Simulation summary

compound, space group, theory, ratio of absorption cross-section to particle volume for a small sphere suspended in water at wavelengths of 400 to 700 nm [μm²/μm³], ratio of absorption cross-section to particle volume for a small sphere suspended in water at wavelengths of 700 to 1350 nm [μm²/μm³]
Ca₃PdSr, Pm-3m, r2SCAN, 59, 6.7
Al₄CuPtY₂, Amm2, r2SCAN, 15, 3.9
InPdPt₂, I-4m2, r2SCAN, 16, 4.6
Al₅Ga₃La₂, P-4m2, r2SCAN, 11, 4.0
BaSn₂Y, P4/mmm, r2SCAN, 17, 7.9
PrMgGa, P-62m, r2SCAN, 16, 3.6
AuScY₂, Imm2, r2SCAN, 24, 7.0
FeNiRh₂, I4/mmm, r2SCAN, 9.1, 2.3
AlCa₂Rh₄Si₃, P-4m2, r2SCAN, 22, 5.3
AsHPd₂Sr, Cmcm, r2SCAN, 18, 12
W4Pt5Cu, P4/mmm, r2SCAN, 10, 3.7
Ru₂SbZn, Fm-3m, r2SCAN, 14, 10